Simulation summary

Q: What does r2SCAN give for K<sub>2</sub>CdGeO<sub>4</sub> in I-4?
A: The mean electron mass is 0.41 electron masses.

Task: estimate the HISS result for TiGe in P-6m2.
Answer: calculated band gap 0.00 eV

Q: What does PET-MAD-S 1.6 (machine-learned potential) give for Hf<sub>6</sub>C in P-31m?
A: The energy of formation is -0.29 eV per atom.

Task: estimate the HISS+SOC result for Sr<sub>3</sub>Bi<sub>2</sub>O<sub>8</sub> in R-3m.
Answer: calculated band gap 3.92 eV